First-principles data

formula	system	functional	Rh 5s weight in the excess-electron MO of the relaxed anion [%]	C 2p weight in the excess-electron MO of the relaxed anion [%]	Rh 4d weight in the excess-electron MO of the relaxed anion [%]	share of the attached electron's orbital in the relaxed anion not accounted for by the isolated atoms' occupied shells [%]	RMS radius of the excess-electron orbital in the relaxed anion [angstrom]
gaseous Rh(chd)	name: (1,3-cyclohexadiene)rhodium	ωB97M-V//ωB97X-D3(BJ)	65	10	8	13	2.7